Simulation summary

When InRb₂Se₄Tl (space group I4̄) is calculated with r2SCAN+rVV10, the Tl-site Vzz is 21.2 ×10²¹ V/m², the ηQ(Tl) is 0.00, the In-site Vzz is 10.8 ×10²¹ V/m², the ηQ(In) is 0.00, the absolute value of eQV_zz/h at the indium nucleus is 201 MHz and the highest NQR transition frequency for In is 33.5 MHz. We ran r²SCAN on Hf₂InZn₂ (space group P4/mbm) and found that its Hf-site Vzz is -21.7 ×10²¹ V/m², its ηQ(Hf) is 0.45, its absolute value of eQV_zz/h at the hafnium nucleus is 1769 MHz, its highest NQR transition frequency for Hf is 371 MHz, its Zn-site Vzz is -5.59 ×10²¹ V/m² and its ηQ(Zn) is 0.98. We ran r2SCAN+rVV10 on Cl₂MgN₂ (space group C2/m) and found that its Mg-site Vzz is 0.26 ×10²¹ V/m², its ηQ(Mg) is 0.07, its absolute value of eQV_zz/h at the magnesium nucleus is 1.26 MHz, its highest NQR transition frequency for Mg is 0.377 MHz, its N-site Vzz is -11.5 ×10²¹ V/m² and its ηQ(N) is 0.01. When Cs₃S₃Ti (space group P2₁/c) is calculated with r2SCAN+rVV10, the Ti-site Vzz is 5.42 ×10²¹ V/m², the ηQ(Ti) is 0.57, the absolute value of eQV_zz/h at the titanium nucleus is 32.4 MHz and the highest NQR transition frequency for Ti is 6.71 MHz. When AgBr₄FeTl (space group I4̄) is calculated with r2SCAN+U+rVV10, the Tl-site Vzz is 6.46 ×10²¹ V/m², the ηQ(Tl) is 0.00, the Ag-site Vzz is 5.21 ×10²¹ V/m², the ηQ(Ag) is 0.00, the Fe-site Vzz is 28.6 ×10²¹ V/m² and the ηQ(Fe) is 0.00. When Au₂BaSn₂ (space group P4/nmm) is calculated with r²SCAN, the Ba-site Vzz is 2.66 ×10²¹ V/m², the ηQ(Ba) is 0.00, the absolute value of eQV_zz/h at the barium nucleus is 15.2 MHz and the highest NQR transition frequency for Ba is 7.58 MHz. We ran r²SCAN on K₂Li₁₂Te₇ (space group P3̄) and found that its K-site Vzz is -0.84 ×10²¹ V/m², its ηQ(K) is 0.00, its absolute value of eQV_zz/h at the potassium nucleus is 1.23 MHz and its highest NQR transition frequency for K is 0.613 MHz. When Na₃Rh₃S₈Ti (space group R3̄m) is calculated with r²SCAN, the Na-site Vzz is 0.38 ×10²¹ V/m², the ηQ(Na) is 0.62, the absolute value of eQV_zz/h at the sodium nucleus is 0.943 MHz, the highest NQR transition frequency for Na is 0.501 MHz, the Rh-site Vzz is -3.54 ×10²¹ V/m² and the ηQ(Rh) is 0.02. When Ca2Pt4Zn3Al (space group P-4m2) is calculated with r²SCAN, the Ca-site Vzz is 0.65 ×10²¹ V/m², the ηQ(Ca) is 0.69, the absolute value of eQV_zz/h at the calcium nucleus is 0.638 MHz, the highest NQR transition frequency for Ca is 0.130 MHz, the Al-site Vzz is -0.05 ×10²¹ V/m² and the ηQ(Al) is 0.00. When Cs4KTl3Br8 (space group R-3m) is calculated with r2SCAN+rVV10, the K-site Vzz is 0.64 ×10²¹ V/m², the ηQ(K) is 0.00, the absolute value of eQV_zz/h at the potassium nucleus is 0.936 MHz, the highest NQR transition frequency for K is 0.468 MHz, the Tl-site Vzz is 2.62 ×10²¹ V/m² and the ηQ(Tl) is 0.19. We ran r2SCAN+rVV10 on Br₈Li₂PbTh (space group P1̄) and found that its Li-site Vzz is 0.083 ×10²¹ V/m², its ηQ(Li) is 0.53, its absolute value of eQV_zz/h at the lithium nucleus is 0.080 MHz, its highest NQR transition frequency for Li is 0.042 MHz, its Pb-site Vzz is -18.0 ×10²¹ V/m² and its ηQ(Pb) is 0.81. We ran r²SCAN on AgY₅Zn₂ (space group I4/mcm) and found that its Ag-site Vzz is -3.08 ×10²¹ V/m², its ηQ(Ag) is 0.00, its Zn-site Vzz is -4.60 ×10²¹ V/m², its ηQ(Zn) is 0.66, its absolute value of eQV_zz/h at the zinc nucleus is 13.6 MHz and its highest NQR transition frequency for Zn is 3.80 MHz. When SmCH (space group C2/m) is calculated with r²SCAN, the C-site Vzz is -5.37 ×10²¹ V/m², the ηQ(C) is 0.03, the H-site Vzz is -0.19 ×10²¹ V/m², the ηQ(H) is 0.53, the absolute value of eQV_zz/h at the hydrogen nucleus is 0.013 MHz and the highest NQR transition frequency for H is 0.012 MHz. We ran r²SCAN on Zr8Pd3In (space group P4/mmm) and found that its In-site Vzz is -5.87 ×10²¹ V/m², its ηQ(In) is 0.00, its absolute value of eQV_zz/h at the indium nucleus is 110 MHz and its highest NQR transition frequency for In is 18.3 MHz. We ran r²SCAN on SrAgZnF6 (space group C2/c) and found that its Ag-site Vzz is -21.9 ×10²¹ V/m², its ηQ(Ag) is 0.18, its Sr-site Vzz is -4.78 ×10²¹ V/m², its ηQ(Sr) is 0.17, its absolute value of eQV_zz/h at the strontium nucleus is 35.2 MHz and its highest NQR transition frequency for Sr is 5.86 MHz. When BaMnPtO6 (space group P312) is calculated with r²SCAN, the Ba-site Vzz is -8.75 ×10²¹ V/m², the ηQ(Ba) is 0.00, the absolute value of eQV_zz/h at the barium nucleus is 49.9 MHz, the highest NQR transition frequency for Ba is 25.0 MHz, the Mn-site Vzz is 0.56 ×10²¹ V/m² and the ηQ(Mn) is 0.00.